r2SCAN+rVV10 on rescaled rev-vdW-DF2 geometries run on single Sb dopant replacing a host atom 3.8 Å under the Ir(100) surface (remark: the same calculation in rev-vdW-DF2 missed its lab check on pure metals; the real surface reconstructs, unlike this one) finished: substitution energy (Sb taken from gaseous SbH3 minus 3/2 H2, Ir returned to solid Ir) = -0.17 eV
r2SCAN+rVV10 on rescaled rev-vdW-DF2 geometries run on Ni/Si-terminated NiSi(111) with one Ni atom 4.0 Å below the surface replaced by Si, indexed with b < a < c (remark: the same calculation in rev-vdW-DF2 missed its lab check on pure metals) finished: substitution energy (Si taken from solid Si, Ni returned to ferromagnetic solid Ni) = 2.52 eV
r2SCAN+rVV10 on rescaled rev-vdW-DF2 geometries run on B in place of one N atom 0.8 Å below the N-terminated ε-TaN(10-11) surface (remark: the same calculation in rev-vdW-DF2 missed its lab check on pure metals) finished: substitution energy (B taken from gaseous BH3 minus 3/2 H2, N returned to gaseous NH3 minus 3/2 H2) = 0.81 eV, segregation energy (from the like site 4.8 Å deep, negative if this site is favored) = -0.24 eV
BEEF-vdW on rescaled rev-vdW-DF2 geometries run on I_Sc in Al₃Sc(111) (Al/Sc-terminated, site depth 0.2 Å), iodine relaxes away from the ideal site (remark: the same calculation in rev-vdW-DF2 missed its lab check on pure metals) finished: substitution energy (I taken from gaseous HI minus ½ H2, Sc returned to solid Sc) = 0.65 eV, segregation energy (from the like site 4.9 Å deep, negative if this site is favored) = -4.86 eV
RPBE on rescaled rev-vdW-DF2 geometries run on RuAl(110) slab with one Cl atom substituted at the Al site 4.2 Å below its Al/Ru-terminated surface (remark: the same calculation in rev-vdW-DF2 missed its lab check on pure metals) finished: substitution energy (Cl taken from gaseous HCl minus ½ H2, Al returned to solid Al) = 5.42 eV
BEEF-vdW on rescaled rev-vdW-DF2 geometries run on single Ir dopant replacing a host atom 2.1 Å under the Cu(111) surface (remark: the same calculation in rev-vdW-DF2 missed its lab check on pure metals) finished: substitution energy (Ir taken from solid Ir, Cu returned to solid Cu) = 0.38 eV, segregation energy (from the like site 4.1 Å deep, negative if this site is favored) = 0.19 eV
rev-vdW-DF2 run on P in place of one Si atom 4.5 Å below the Si-terminated CoSi2(111) surface (remark: this method missed its lab check on pure metals; the thin clean slab is slightly more stable with its upper planes slid) finished: substitution energy (P taken from gaseous PH3 minus 3/2 H2, Si returned to solid Si) = -0.22 eV, segregation energy (from the like site 6.1 Å deep, negative if this site is favored) = 0.01 eV
RPBE on rescaled rev-vdW-DF2 geometries run on Si-terminated Mo₃Si(110) with one Mo atom 4.1 Å below the surface replaced by I (remark: the same calculation in rev-vdW-DF2 missed its lab check on pure metals) finished: substitution energy (I taken from gaseous HI minus ½ H2, Mo returned to solid Mo) = 5.65 eV
BEEF-vdW on rescaled rev-vdW-DF2 geometries run on F-doped Rh(111) (one substitutional F in the topmost layer), fluorine relaxes away from the ideal site (remark: the same calculation in rev-vdW-DF2 missed its lab check on pure metals) finished: substitution energy (F taken from gaseous HF minus ½ H2, Rh returned to solid Rh) = 1.01 eV, segregation energy (from the like site 4.3 Å deep, negative if this site is favored) = -2.66 eV
r2SCAN+rVV10 on rescaled rev-vdW-DF2 geometries run on one tin atom replacing a host atom in the outermost atomic plane of the stepped (321) face of molybdenum (remark: the same calculation in rev-vdW-DF2 missed its lab check on pure metals) finished: substitution energy (Sn taken from solid α-Sn, Mo returned to solid Mo) = -2.13 eV, segregation energy (from the like site 4.0 Å deep, negative if this site is favored) = -2.75 eV
r2SCAN+rVV10 on rescaled rev-vdW-DF2 geometries run on P in place of one Cu atom 1.0 Å below the Al-terminated θ-CuAl2(001) surface, P relaxes off the site (remark: the same calculation in rev-vdW-DF2 missed its lab check on pure metals) finished: substitution energy (P taken from gaseous PH3 minus 3/2 H2, Cu returned to solid Cu) = -0.46 eV, segregation energy (from the like site 3.5 Å deep, negative if this site is favored) = -1.62 eV
RPBE on rescaled rev-vdW-DF2 geometries run on stepped Ru(101̄5) with one Ru atom at a depth of 3.9 Å replaced by Ti (remark: the same calculation in rev-vdW-DF2 missed its lab check on pure metals) finished: substitution energy (Ti taken from solid Ti, Ru returned to solid Ru) = -1.17 eV
RPBE on rescaled rev-vdW-DF2 geometries run on Al-terminated Al₃Ti(110) with one Ti atom 1.3 Å below the surface replaced by Ga, gallium relaxes away from the ideal site (remark: the same calculation in rev-vdW-DF2 missed its lab check on pure metals) finished: substitution energy (Ga taken from gaseous GaH3 minus 3/2 H2, Ti returned to solid Ti) = 0.48 eV, segregation energy (from the like site 4.0 Å deep, negative if this site is favored) = -0.09 eV
RPBE on rescaled rev-vdW-DF2 geometries run on Mg-doped Ti(0001) (one substitutional Mg in the topmost layer) (remark: the same calculation in rev-vdW-DF2 missed its lab check on pure metals; magnetic, but relaxed without spin; run without spin, though it may be magnetic) finished: substitution energy (Mg taken from solid Mg, Ti returned to solid Ti) = -0.38 eV
BEEF-vdW on rescaled rev-vdW-DF2 geometries run on single Co dopant replacing a host atom 2.4 Å under the Al(111) surface (remark: the same calculation in rev-vdW-DF2 missed its lab check on pure metals; a lower magnetic state may have been missed) finished: substitution energy (Co taken from ferromagnetic solid Co, Al returned to solid Al) = -0.50 eV
RPBE on rescaled rev-vdW-DF2 geometries run on N in place of one Ti atom 2.2 Å below the TiN(100) surface, nitrogen relaxes away from the ideal site (remark: the same calculation in rev-vdW-DF2 missed its lab check on pure metals) finished: substitution energy (N taken from gaseous NH3 minus 3/2 H2, Ti returned to solid Ti) = 5.00 eV
RPBE on rescaled rev-vdW-DF2 geometries run on As_Co in CoAl(110) (Al/Co-terminated, site depth 2.1 Å) (remark: the same calculation in rev-vdW-DF2 missed its lab check on pure metals; metastable, as a structure with a displaced host atom lies over 1 eV lower) finished: substitution energy (As taken from gaseous AsH3 minus 3/2 H2, Co returned to ferromagnetic solid Co) = 1.56 eV, segregation energy (from the like site 4.1 Å deep, negative if this site is favored) = -1.00 eV
RPBE on rescaled rev-vdW-DF2 geometries run on Pt_Si in CoSi(100) (Co/Si-terminated, site depth 3.0 Å) (remark: the same calculation in rev-vdW-DF2 missed its lab check on pure metals; the clean slab may be magnetic) finished: substitution energy (Pt taken from solid Pt, Si returned to solid Si) = 1.98 eV
r2SCAN+rVV10 on rescaled rev-vdW-DF2 geometries run on As_W in WSi₂(112) (tetragonal, Si-terminated, site depth 5.1 Å) (remark: the same calculation in rev-vdW-DF2 missed its lab check on pure metals) finished: substitution energy (As taken from gaseous AsH3 minus 3/2 H2, W returned to solid W) = 4.33 eV
BEEF-vdW on rescaled rev-vdW-DF2 geometries run on F_Mo in MoSi₂(112) (tetragonal, Si-terminated, site depth 1.1 Å), fluorine relaxes away from the ideal site (remark: the same calculation in rev-vdW-DF2 missed its lab check on pure metals; metastable, as the impurity lies over 1 eV lower away from the site) finished: substitution energy (F taken from gaseous HF minus ½ H2, Mo returned to solid Mo) = 2.69 eV, segregation energy (from the like site 5.0 Å deep, negative if this site is favored) = -1.87 eV
BEEF-vdW on rescaled rev-vdW-DF2 geometries run on Ge in place of one Al atom 2.1 Å below the Al/Ni-terminated NiAl(110) surface (remark: the same calculation in rev-vdW-DF2 missed its lab check on pure metals) finished: substitution energy (Ge taken from solid Ge, Al returned to solid Al) = 1.00 eV, segregation energy (from the like site 4.2 Å deep, negative if this site is favored) = -0.13 eV
BEEF-vdW on rescaled rev-vdW-DF2 geometries run on substitutional Si on the Ni site 3.8 Å below the Ni-terminated δ-Ni₂Si(100) surface, Si relaxes to an off-site position, axes chosen so that b < a < c (remark: the same calculation in rev-vdW-DF2 missed its lab check on pure metals; the clean slab may be magnetic; run without spin, though it may be magnetic; a host atom moved far off its site) finished: substitution energy (Si taken from solid Si, Ni returned to ferromagnetic solid Ni) = 0.80 eV
rev-vdW-DF2 run on Hf in place of one Ti atom 4.7 Å below the Si-terminated C54-TiSi2(111) surface, axes a < b < c (remark: this method missed its lab check on pure metals; the clean surface is partly reconstructed) finished: substitution energy (Hf taken from solid Hf, Ti returned to solid Ti) = 0.34 eV
RPBE on rescaled rev-vdW-DF2 geometries run on single Pt dopant replacing a host atom 3.9 Å under the Pd(100) surface (remark: the same calculation in rev-vdW-DF2 missed its lab check on pure metals) finished: substitution energy (Pt taken from solid Pt, Pd returned to solid Pd) = -0.08 eV